Compound & Symmetry & Method & Remark & Mixing enthalpy with respect to C2221 SnSiO$_4$ and C2221 GeSiO$_4$ [meV per atom] \\
\hline
SnGeSi$_2$O$_8$ & C2 & DFT-HSE06 & doubtful: it includes the strain energy of another functional's geometry & 1.593 \\